According to r2SCAN ΔSCF on r2SCAN+rVV10 geometries, a surface Al atom (bonded to 3 O and F, and to F of the adsorbate; 3.0 Å below the adsorbate-free surface's top heavy atom) beside reacted HF (split into F (on Al) and H (on O)) on a-Al2O3 (7.2 F/nm²) (adsorbed at an areal density of 0.90/nm²) (remark: its lab check passed, but had no case like this; one small patch, and a learned potential made the glass; the surface is metastable, as it has a lower form; other products may be lower) has an Al 2p3/2 binding energy shift relative to the substrate peak of 0.38 eV, an initial-state part of BE(Al 2p3/2) − BE(substrate Al 2p3/2) of 0.02 eV and a ΔBE_final(Al 2p3/2) vs. substrate peak of 0.36 eV.

At the HSE06 ΔSCF on r2SCAN+rVV10 geometries level, an Al atom (in C4H9AlO; bonded to O and C, and to 2 O of the surface) of the adsorbed product of the step O-AlMe(OiPr)* + H → O-AlMe(OCMe2)* + H2 (earlier: AlMe2(OiPr) monomer binds at O-H and loses Me as CH4) on (101) face of alpha-cristobalite SiO2 carrying 4.9 hydroxyls per square nanometre as single silanols (adsorbed at an areal density of 0.61/nm²) (remark: not checked against measurements; the product may have lower forms) shows an Al 2p3/2 XPS chemical shift with respect to Al bound to O and 2 C in gas-phase dimethylaluminium isopropoxide of 0.08 eV.

At the PBEsol ΔSCF on r2SCAN+rVV10 geometries level, an Al atom (bonded to 2 C and Cl, and to 2 Ru and Al of the surface) of intact adsorbed AlMe2Cl on clean (110) surface of RuAl (adsorbed at an areal density of 1.00/nm²) (remark: its lab check passed, but had no case like this; at best metastable, as a reacted form is lower) shows an Al 2p3/2 binding energy shift relative to the substrate peak of 1.22 eV.

According to RPBE ΔSCF on r2SCAN+rVV10 geometries, a surface Al atom (bonded to 6 Ni and 4 Al, and to Cl of the adsorbate; level with the adsorbate-free surface's top heavy atom; one of 2 alike) beside reacted SOCl2 (split into OS (on Al and Ni) and 2 × Cl (on Al and Ni)) on clean (110) surface of NiAl (adsorbed at an areal density of 1.08/nm²) (remark: its lab check passed, but had no case like this; other products may be lower) has an Al 2p3/2 binding energy shift relative to the substrate peak of 0.15 eV.

At the r2SCAN ΔSCF on r2SCAN+rVV10 geometries level, a surface Al atom (bonded to 3 N, and to O of the adsorbate; level with the adsorbate-free surface's top heavy atom) beside intact adsorbed HCOOH on clean (10-10) surface of AlN (adsorbed at an areal density of 1.08/nm²) (remark: its lab check passed, but had no case like this; at best metastable, as a reacted form is lower) shows an Al 2p3/2 binding energy shift relative to the substrate peak of 0.55 eV, an initial-state part of BE(Al 2p3/2) − BE(substrate Al 2p3/2) of 0.23 eV and a ΔBE_final(Al 2p3/2) vs. substrate peak of 0.32 eV.

According to r2SCAN ΔSCF on r2SCAN+rVV10 geometries, an Al atom (bonded to 2 C, and to 3 Cu of the surface) of intact adsorbed AlHMe2 on bare Cu(111) (coverage 1.14 per nm²) (remark: not checked against measurements) has a core-level Al 2p3/2 binding-energy shift (relative to Al bonded to H and 2 C in gaseous AlHMe2, after adding the adsorbate-free surface's work function) of -2.72 eV, an initial-state part of the Al 2p3/2 shift (relative to Al bonded to H and 2 C in gaseous AlHMe2, after adding the adsorbate-free surface's work function) of 0.49 eV and a final-state (screening) part of the Al 2p3/2 shift (relative to Al bonded to H and 2 C in gaseous AlHMe2, after adding the adsorbate-free surface's work function) of -3.21 eV.

At the PBEsol ΔSCF on r2SCAN+rVV10 geometries level, an Al atom (bonded to 3 Cl, and to O of the surface) of intact adsorbed AlCl3 on Ru(0001)-p(2×2)-O (θ = 1/4, hcp sites) (adsorbed at an areal density of 0.99/nm²) (remark: not checked against measurements) shows an Al 2p3/2 BE shift from Al with 3 bonded Cl neighbors in AlCl3 vapor (WF of the adsorbate-free surface added) of -2.94 eV.

According to r2SCAN ΔSCF on r2SCAN+rVV10 geometries, an Al atom (in AlClHO; bonded to O and Cl, and to 2 O of the surface) of the adsorbed product of the step O-AlCl2* + H2O → O-AlCl(OH)* + HCl (earlier: AlCl3 monomer binds at O-H and loses Cl as HCl) on a-InGaZnO4 with OH coverage of 6.9 nm⁻² (adsorbed at an areal density of 0.86/nm²) (remark: not checked against measurements; one small patch, and a learned potential made the glass; the surface is metastable, as it has a lower form; the product may have lower forms) has an Al 2p3/2 CLS relative to Al coordinated to 3 Cl in an isolated AlCl3 molecule of -4.07 eV, an initial-state contribution to the Al 2p3/2 core-level shift relative to Al bonded to 3 Cl in gas-phase AlCl3 of -3.11 eV and a final-state component ΔE_final of the Al 2p3/2 shift from Al bonded to 3 Cl in AlCl3 gas of -0.96 eV.

According to r2SCAN ΔSCF on r2SCAN+rVV10 geometries, an Al atom (in AlCl2; bonded to 2 Cl, and to O and Ir of the surface) of reacted AlMeCl2 (split into AlCl2 (on Ir and O) and CH3 (on O)) on Ir(111) with a quarter monolayer of O adsorbed at fcc hollows in a (2×2) pattern (adsorbed at an areal density of 0.98/nm²) (remark: not checked against measurements; other products may be lower) has a core-level Al 2p3/2 binding-energy shift (relative to Al bonded to C and 2 Cl in gaseous AlMeCl2, after adding the adsorbate-free surface's work function) of -2.55 eV, an initial-state part of the Al 2p3/2 shift (relative to Al bonded to C and 2 Cl in gaseous AlMeCl2, after adding the adsorbate-free surface's work function) of 0.20 eV and a final-state (screening) part of the Al 2p3/2 shift (relative to Al bonded to C and 2 Cl in gaseous AlMeCl2, after adding the adsorbate-free surface's work function) of -2.75 eV.

At the RPBE ΔSCF on r2SCAN+rVV10 geometries level, an Al atom (bonded to 2 C and 2 Cl; one of 2 alike) of gaseous chlorodimethylaluminium dimer ([AlMe2Cl]2) (free molecule) (remark: its lab check passed, but lacked some of these elements) shows an Al 2p3/2 CLS relative to Al coordinated to 3 Cl in an isolated AlCl3 molecule of -2.46 eV.

According to r2SCAN ΔSCF on r2SCAN+rVV10 geometries, an Al atom (bonded to 3 Cl, and to N of the surface) of intact adsorbed AlCl3 on (NH2 + H)/Si(100)-(2×1) (one pair per dimer, all NH2 on one side of the row) (adsorbed at an areal density of 0.85/nm²) (remark: not checked against measurements) has an Al 2p3/2 CLS relative to Al coordinated to 3 Cl in an isolated AlCl3 molecule of -3.47 eV, an initial-state contribution to the Al 2p3/2 core-level shift relative to Al bonded to 3 Cl in gas-phase AlCl3 of -1.96 eV and a final-state component ΔE_final of the Al 2p3/2 shift from Al bonded to 3 Cl in AlCl3 gas of -1.51 eV.